Simulation summary

With r²SCAN, we obtain for the yttrium palladium oxide Y2PdO4 (Pbca, orthorhombic) a distance to the next valence band of 0.00 eV.